Calculated properties

| Compound | Space group | System | Method | Remark | Result | measured |
|---|---|---|---|---|---|---|
| Pd6Au5In | Immm | (001) surface, 12.5 Å film | HSE06 hybrid DFT | - | WF 5.2 eV | - |
| Co3RuCu2Al6 | I4mm | - | PET-OMat-S (machine-learned potential) | - | atomic volume 13 Å³ per atom | - |
| CdZn2STe2 | Imm2 | Br substitutional on S, 1 in 5 | DFT (PBEsol) | - | calculated largest energy gap near the Fermi level 0.700 eV; calculated E_LUMO − E_HOMO 0.000 eV | - |
| ScRu2P2 | I4/mmm | - | optB86b-vdW | - | DOS within ~0.4 eV of EF 0.395 states/eV per atom | - |
| K2Na2SeTe | P4mm | - | r2SCAN meta-GGA | - | elastic stiffness constant C44 10.69 GPa; ν_VRH 0.264; longitudinal wave velocity of the polycrystalline aggregate 3.523 km/s; polycrystalline transverse sound velocity 1.995 km/s; Debye temperature from elastic wave velocities 208.6 K | - |
| InSe3 | P1 | sheet, 2 layers | HISS | - | calculated Eg (direct) 1.999 eV | - |
| NiBF5 | C2/c | O substitutional on F (site 1 of 3), 1 in 20 | BEEF-vdW | not the ground state | calculated largest energy gap near the Fermi level 0.546 eV; calculated E_LUMO − E_HOMO 0.546 eV | - |
| intermetallic Mg3Y3Pt2Al(10-10) slab | P-62m | 6.4 Å film | r2SCAN meta-GGA | - | calculated bandgap 0.0 eV | - |
| Al2Ge2O7(001) slab | C2/c | 9.1 Å film | DFT-LDA | - | calculated bandgap 3.4 eV | - |
| CrV2WN4 | P-6m2 | neutral V vacancy, 32-atom cell | r2SCAN meta-GGA | doubtful: the run may have ended in a false, metastable or unconverged electronic or spin state | spin polarization around the Fermi energy 23.90 % | - |
| LiSrBO3 | P21/c | La substitutional on Sr, 1 in 4 | AM05 | - | calculated largest energy gap near the Fermi level 3.617 eV; calculated E_LUMO − E_HOMO 0.396 eV | LiSrBO3 (P21/c): optical gap 5.81 eV (powder, sol-gel phosphor host, Gd-doped samples studied, diffuse reflectance) |
| intermetallic Nb7Ir6 | R-3m | - | DFT (PBEsol) | - | ΔEf -0.5 eV per atom | - |
| intermetallic Pt7Cu2 | P-31m | - | HSE06 hybrid DFT | - | atomic volume 15 Å³ per atom | - |
| ScCu4P2 (scandium copper phosphide) | P42/mnm | neutral Cu-site vacancy, 28-atom cell | optPBE-vdW | - | DOS within ~0.4 eV of EF 0.281 states/eV per atom | - |
| MnFe5Sn2 | Amm2 | - | PET-OMat-S (machine-learned potential) | - | atomic volume 14 Å³ per atom | - |
| Y2TaNbSi2 | P-4m2 | neutral H interstitial, 24-atom cell | vdW-DF3-opt2 | - | DOS within ~0.4 eV of EF 0.681 states/eV per atom | - |
| Mg5Au3 | I4/mcm | (100) surface, 10.6 Å film | r²SCAN+SOC | - | WF 4.0 eV | - |
| Ir2Si (iridium silicide) | Pnma | Mn substitutional on Si, 1 in 8 | DFT-LDA | doubtful: it includes the strain energy of another functional's geometry | substitutional energy 1.8 eV | - |
| VCoSi | R-3m | neutral Si-on-Co antisite (next to 2 Si and 6 V), 24-atom cell, from the pure elements | DFT (PBEsol) | - | defect formation energy 0.4 eV | - |
| Mg7Sb (magnesium antimonide) | Fm-3m | - | SOGGA | - | DOS within ~0.4 eV of EF 0.402 states/eV per atom | - |
| CoPtNiSi6 (cobalt platinum nickel silicide) | P3m1 | - | r2SCAN meta-GGA | - | a-axis lattice constant 3.838 Å; cell parameter along the c axis 9.685 Å | - |
| intermetallic NbPt3Al2(110) slab | P4/mmm | 8.0 Å film | r²SCAN+SOC | - | calculated bandgap 0.0 eV | - |
| BeHgS2 (beryllium mercury sulfide) | Pmn21 | (010)-oriented surface, 15.3 Å film | TM | doubtful: it includes the strain energy of another functional's geometry | specific surface energy 0.3 J m⁻² | - |
| Ti2NbSi6 | C222 | (001) surface, 6.6 Å film | r2SCAN meta-GGA | - | WF 3.9 eV | - |